Computed values

When a neutral Va_Zn center in LiNbO3-type ZnPbO3 (simulation box of 40 atoms) is calculated with DFT-r2SCAN, the net magnetic moment of the simulation cell (spin only) is 2 Bohr magnetons and the maximum atom-resolved spin moment is 0.184 Bohr magnetons.
We ran DFT-r2SCAN on a Zr_Ca center (site 2 of 2) in two-layer pseudowollastonite (CaSiO3) (C2/c, No. 15) (on 1 of 6 sublattice sites) and found that its net magnetic moment of the simulation cell (spin only) is 2 Bohr magnetons.